1. D03-ordered triiron aluminide, biaxial ε_∥ = +2%, (111) plane: PET-OMat-S (machine-learned potential) energy relative to the unstrained cell 9.517 meV/atom, mean in-plane stress, positive in tension 6.186 GPa
2. BP (P42/mnm): TPSS hole mass (harmonic mean over directions) 0.391 m_e